Calculations on Sr-doped polar orthorhombic Hf<sub>0.5</sub>Zr<sub>0.5</sub>O<sub>2</sub> (Pca2₁) with Sr on 3.12% of cation sites and charge-compensating vacancies on 1.56% of O sites (stress-free, one quasi-random Zr16Hf15SrO63 cell, uniform polarization reversal with oxygen crossing the cation planes, through Pbcm) with DFT-LDA (remark: not checked against measurements) yield a polarisation switching barrier of 145.0 meV per formula unit, a ΔE between final and initial polarization states, E<sub>final</sub> − E<sub>initial</sub>, with dopants kept on their original sites of 0.5 meV per formula unit and a half of the polarisation reversal 2P_s along the c-axis of 65.0 μC/cm2.

Calculations on wurtzite GaN doped with 4.17% B on the cation sites ((0001) film at -3% biaxial strain, one quasi-random Ga46B2N48 cell, uniform polarization reversal through the layered hexagonal structure) with HSE06 on r²SCAN+rVV10 geometries (remark: not checked against measurements) yield a polarisation switching barrier of 615.9 meV per formula unit.

Calculations on polar orthorhombic (Pca21) Hf0.75Zr0.25O2 with uncompensated vacancies on 3.12% of the O sites (stress-free, one quasi-random Hf24Zr8O62 cell, uniform polarization reversal through the tetragonal structure) with r²SCAN+rVV10 (remark: not checked against measurements) yield a polarisation switching barrier of 69.5 meV per formula unit, a ΔE between final and initial polarization states, E<sub>final</sub> − E<sub>initial</sub>, with dopants kept on their original sites of 0.9 meV per formula unit and a half of the polarisation reversal 2P_s along the c-axis of 55.1 μC/cm2.

Calculations on polar orthorhombic (Pca21) HfO<sub>2</sub> with Si on 6.25% of the cation sites ((001) film at -2% biaxial strain, one quasi-random Hf30Si2O64 cell, uniform polarization reversal with oxygen crossing the cation planes, through Pbcm) with DFT-LDA (remark: not checked against measurements) yield a polarisation switching barrier of 146.9 meV per formula unit, a ΔE between final and initial polarization states, E<sub>final</sub> − E<sub>initial</sub>, with dopants kept on their original sites of 0.5 meV per formula unit and a half of the polarisation reversal 2P_s along the c-axis of 75.7 μC/cm2.

Calculations on polar orthorhombic (Pca21) Hf0.5Zr0.5O2 ((001) film at 0% biaxial strain, one quasi-random Hf16Zr16O64 cell, uniform polarization reversal through the tetragonal structure) with r²SCAN+rVV10 (remark: not checked against measurements) yield a polarisation switching barrier of 64.5 meV per formula unit and a half of the polarisation reversal 2P_s along the c-axis of 53.8 μC/cm2.

Calculations on polar orthorhombic (Pca21) HfO<sub>2</sub> with Ti on 6.25% of the cation sites (stress-free, one quasi-random Hf30Ti2O64 cell, uniform polarization reversal with oxygen crossing the cation planes, through Pbcm) with r2SCAN meta-GGA (remark: not checked against measurements) yield a polarisation switching barrier of 166.0 meV per formula unit, a ΔE between final and initial polarization states, E<sub>final</sub> − E<sub>initial</sub>, with dopants kept on their original sites of 0.1 meV per formula unit and a half of the polarisation reversal 2P_s along the c-axis of 70.6 μC/cm2.

Calculations on wurtzite AlN doped with 8.33% Lu on the cation sites ((0001) film at -2% biaxial strain, one quasi-random Al44Lu4N48 cell, uniform polarization reversal through the layered hexagonal structure) with r2SCAN meta-GGA (remark: not checked against measurements) yield a polarisation switching barrier of 569.1 meV per formula unit, a ΔE between final and initial polarization states, E<sub>final</sub> − E<sub>initial</sub>, with dopants kept on their original sites of 0.3 meV per formula unit and a half of the polarisation reversal 2P_s along the c-axis of 138.0 μC/cm2.

With r2SCAN meta-GGA, we obtain for Mg-doped polar orthorhombic HfO<sub>2</sub> (Pca2₁) with Mg on 3.12% of cation sites and charge-compensating vacancies on 1.56% of O sites ((001) film at -3% biaxial strain, one quasi-random Hf31MgO63 cell, uniform polarization reversal with oxygen crossing the cation planes, through Pbcm) (remark: not checked against measurements) a polarisation switching barrier of 123.3 meV per formula unit, a ΔE between final and initial polarization states, E<sub>final</sub> − E<sub>initial</sub>, with dopants kept on their original sites of -0.1 meV per formula unit and a half of the polarisation reversal 2P_s along the c-axis of 65.9 μC/cm2.

Calculations on orthorhombic Pca2_1 Hf<sub>0.5</sub>Zr<sub>0.5</sub>O<sub>2</sub> with La and Ga on 3.12% and 3.12% of the cation sites and compensating V_O on 1.56% of the O sites (stress-free, one quasi-random Hf15Zr15LaGaO63 cell, uniform polarization reversal with oxygen crossing the cation planes, through Pbcm) with DFT (PBEsol) (remark: not checked against measurements) yield a polarisation switching barrier of 139.5 meV per formula unit, a ΔE between final and initial polarization states, E<sub>final</sub> − E<sub>initial</sub>, with dopants kept on their original sites of 0.2 meV per formula unit and a half of the polarisation reversal 2P_s along the c-axis of 67.0 μC/cm2.

Calculations on Lu-doped polar orthorhombic HfO<sub>2</sub> (Pca2₁) with Lu on 12.5% of cation sites and charge-compensating vacancies on 3.12% of O sites (stress-free, one quasi-random Hf28Lu4O62 cell, uniform polarization reversal with oxygen crossing the cation planes, through Pbcm) with r2SCAN meta-GGA (remark: not checked against measurements) yield a polarisation switching barrier of 210.1 meV per formula unit, a ΔE between final and initial polarization states, E<sub>final</sub> − E<sub>initial</sub>, with dopants kept on their original sites of 15.6 meV per formula unit and a half of the polarisation reversal 2P_s along the c-axis of 70.4 μC/cm2.

Calculations on wurtzite AlN doped with 8.33% In on the cation sites ((0001) film at +3% biaxial strain, one quasi-random Al44In4N48 cell, uniform polarization reversal through the layered hexagonal structure) with DFT (PBEsol) (remark: not checked against measurements) yield a polarisation switching barrier of 229.7 meV per formula unit, a ΔE between final and initial polarization states, E<sub>final</sub> − E<sub>initial</sub>, with dopants kept on their original sites of 0.0 meV per formula unit and a half of the polarisation reversal 2P_s along the c-axis of 117.5 μC/cm2.

Calculations on the noncentrosymmetric orthorhombic Pca2₁ polymorph of HfO<sub>2</sub> ((001) film at -1% biaxial strain, uniform polarization reversal with the polar and spacer layers swapping roles) with DFT (PBEsol) (remark: not checked against measurements) yield a polarisation switching barrier of 82.8 meV per formula unit and a half of the polarisation reversal 2P_s along the c-axis of 57.5 μC/cm2.

With DFT-LDA, we obtain for polar orthorhombic (Pca21) HfO2 with Ti on 6.25% of the cation sites ((001) film at -1% biaxial strain, one quasi-random Hf30Ti2O64 cell, uniform polarization reversal through the tetragonal structure) (remark: not checked against measurements) a polarisation switching barrier of 83.9 meV per formula unit, a ΔE between final and initial polarization states, E<sub>final</sub> − E<sub>initial</sub>, with dopants kept on their original sites of 2.0 meV per formula unit and a half of the polarisation reversal 2P_s along the c-axis of 60.6 μC/cm2.

With r²SCAN+rVV10, we obtain for wurtzite Al<sub>0.83</sub>Sc<sub>0.17</sub>N doped with 2.08% In on the cation sites (stress-free, one quasi-random Al39Sc8InN48 cell, lowest unconstrained path found for polarization reversal in 48 formula units) (remark: not checked against measurements) a polarisation switching barrier of 81.0 meV per formula unit.

Calculations on polar orthorhombic (Pca21) HfO2 with Y on 12.5% of the cation sites and compensating vacancies on 3.12% of the O sites, with the dopants filling adjacent cation planes in turn, normal to the polar phase's a axis (stress-free, Hf28Y4O62 cell, uniform polarization reversal with the polar and spacer layers swapping roles) with r²SCAN+rVV10 (remark: not checked against measurements) yield a polarisation switching barrier of 65.0 meV per formula unit, a ΔE between final and initial polarization states, E<sub>final</sub> − E<sub>initial</sub>, with dopants kept on their original sites of 39.0 meV per formula unit and a half of the polarisation reversal 2P_s along the c-axis of 44.6 μC/cm2.

With DFT-LDA, we obtain for charge-compensated Mo-doped polar orthorhombic HfO<sub>2</sub> (Pca2_1) with Mo on 6.25% and vacancies on 3.12% of the cation sites (stress-free, one quasi-random Hf29Mo2O64 cell, uniform polarization reversal with the polar and spacer layers swapping roles) (remark: not checked against measurements; another path to the same state is lower) a polarisation switching barrier of 122.2 meV per formula unit.

Calculations on wurtzite ZnO doped with 50% Cd on the cation sites (stress-free, one quasi-random Zn24Cd24O48 cell, lowest unconstrained path found for polarization reversal in 48 formula units) with DFT (PBEsol) (remark: not checked against measurements) yield a polarisation switching barrier of 46.1 meV per formula unit.

Calculations on Sc/F co-substituted polar orthorhombic Hf<sub>0.5</sub>Zr<sub>0.5</sub>O<sub>2</sub>, Sc at 6.25% of the cation sublattice and F at 3.12% of the anion sublattice (stress-free, one quasi-random Hf15Zr15Sc2O62F2 cell, uniform polarization reversal with oxygen crossing the cation planes, through Pbcm) with r²SCAN+rVV10 (remark: not checked against measurements) yield a polarisation switching barrier of 140.1 meV per formula unit, a ΔE between final and initial polarization states, E<sub>final</sub> − E<sub>initial</sub>, with dopants kept on their original sites of 1.1 meV per formula unit and a half of the polarisation reversal 2P_s along the c-axis of 65.6 μC/cm2.

With DFT-LDA, we obtain for wurtzite Al<sub>0.83</sub>Sc<sub>0.17</sub>N doped with 4.17% Lu on the cation sites (stress-free, one quasi-random Al38Sc8Lu2N48 cell, lowest unconstrained path found for polarization reversal in 48 formula units) (remark: not checked against measurements) a polarisation switching barrier of 74.2 meV per formula unit.

Calculations on o-HfO<sub>2</sub> (Pca2₁, polar) with 3.12% of O sites vacant and uncompensated ((111) film at -2% biaxial strain, Hf32O62 cell, lowest unconstrained path found for polarization reversal in 32 formula units) with HSE06 on r²SCAN+rVV10 geometries (remark: not checked against measurements; a path that begins at a vacancy wasn't tried) yield a polarisation switching barrier of 27.5 meV per formula unit.

Calculations on polar orthorhombic (Pca21) HfO<sub>2</sub> with Al on 12.5% of the cation sites and Nb on 12.5% of the cation sites (stress-free, one quasi-random Hf24Al4Nb4O64 cell, uniform polarization reversal with the polar and spacer layers swapping roles) with DFT-LDA (remark: not checked against measurements) yield a polarisation switching barrier of 54.6 meV per formula unit, a ΔE between final and initial polarization states, E<sub>final</sub> − E<sub>initial</sub>, with dopants kept on their original sites of 10.3 meV per formula unit and a half of the polarisation reversal 2P_s along the c-axis of 47.5 μC/cm2.

With HSE06 on r²SCAN+rVV10 geometries, we obtain for wurtzite ZnO doped with 4.17% Ca on the cation sites (stress-free, one quasi-random Zn46Ca2O48 cell, lowest unconstrained path found for polarization reversal in 48 formula units) (remark: not checked against measurements) a polarisation switching barrier of 49.6 meV per formula unit.

Calculations on wurtzite GaN with Gd on 16.7% of the cation sites ((0001) film at +2% biaxial strain, one quasi-random Ga40Gd8N48 cell, lowest unconstrained path found for polarization reversal in 48 formula units) with DFT-LDA (remark: not checked against measurements) yield a polarisation switching barrier of 81.3 meV per formula unit.

Calculations on wurtzite Al0.67Sc0.33N with Ga on 8.33% of the cation sites ((0001) film at +3% biaxial strain, one quasi-random Al28Sc16Ga4N48 cell, lowest unconstrained path found for polarization reversal in 48 formula units) with DFT-LDA (remark: not checked against measurements) yield a polarisation switching barrier of 37.3 meV per formula unit.

With HSE06 on r²SCAN+rVV10 geometries, we obtain for Ce-doped o-HfO<sub>2</sub> (Pca2₁) at 12.5% of the cation sites, with the dopants layered in successive adjacent cation planes perpendicular to a (stress-free, Hf28Ce4O64 cell, uniform polarization reversal with oxygen crossing the cation planes, through Pbcm) (remark: not checked against measurements) a polarisation switching barrier of 187.1 meV per formula unit.

Calculations on Mg-doped polar orthorhombic ZrO<sub>2</sub> (Pca2₁) with Mg on 3.12% of cation sites and charge-compensating vacancies on 1.56% of O sites ((001) film at +1% biaxial strain, one quasi-random Zr31MgO63 cell, uniform polarization reversal with the polar and spacer layers swapping roles) with DFT (PBEsol) (remark: not checked against measurements; probably an upper bound) yield a polarisation switching barrier of 33.7 meV per formula unit.

With DFT-LDA, we obtain for polar orthorhombic (Pca21) Hf0.5Zr0.5O2 with Ce on 6.25% of the cation sites ((111) film at +1% biaxial strain, one quasi-random Hf15Zr15Ce2O64 cell, lowest unconstrained path found for polarization reversal in 32 formula units) (remark: not checked against measurements; its saddle is one of uniform reversal) a polarisation switching barrier of 37.4 meV per formula unit.

Calculations on polar orthorhombic (Pca21) Hf0.5Zr0.5O2 with Gd on 6.25% of the cation sites and compensating vacancies on 1.56% of the O sites ((111) film at 0% biaxial strain, one quasi-random Hf15Zr15Gd2O63 cell, uniform polarization reversal with oxygen crossing the cation planes, through Pbcm) with DFT (PBEsol) (remark: not checked against measurements) yield a polarisation switching barrier of 145.6 meV per formula unit, a ΔE between final and initial polarization states, E<sub>final</sub> − E<sub>initial</sub>, with dopants kept on their original sites of 3.7 meV per formula unit and a half of the polarisation reversal 2P_s along the c-axis of 66.2 μC/cm2.

With r²SCAN+rVV10, we obtain for wurtzite AlN doped with 41.7% Sc on the cation sites ((0001) film at +2% biaxial strain, one quasi-random Al28Sc20N48 cell, lowest unconstrained path found for polarization reversal in 48 formula units) (remark: not checked against measurements) a polarisation switching barrier of 33.8 meV per formula unit.

With DFT-LDA, we obtain for Y-doped polar orthorhombic HfO<sub>2</sub> (Pca2₁) with Y on 6.25% of cation sites and charge-compensating vacancies on 1.56% of O sites (stress-free, one quasi-random Hf30Y2O63 cell, lowest unconstrained path found for polarization reversal in 32 formula units) (remark: not checked against measurements) a polarisation switching barrier of 49.5 meV per formula unit.

With DFT (PBEsol), we obtain for Al-doped polar orthorhombic ZrO<sub>2</sub> (Pca2₁) with Al on 6.25% of cation sites and charge-compensating vacancies on 1.56% of O sites ((111) film at 0% biaxial strain, one quasi-random Zr30Al2O63 cell, uniform polarization reversal with the polar and spacer layers swapping roles) (remark: not checked against measurements) a polarisation switching barrier of 28.1 meV per formula unit, a ΔE between final and initial polarization states, E<sub>final</sub> − E<sub>initial</sub>, with dopants kept on their original sites of 21.5 meV per formula unit and a half of the polarisation reversal 2P_s along the c-axis of 41.0 μC/cm2.

With r²SCAN+rVV10, we obtain for polar orthorhombic (Pca21) HfO2 with Zr on 50% of the cation sites (stress-free, one quasi-random Hf16Zr16O64 cell, lowest unconstrained path found for polarization reversal in 32 formula units) (remark: not checked against measurements) a polarisation switching barrier of 56.8 meV per formula unit.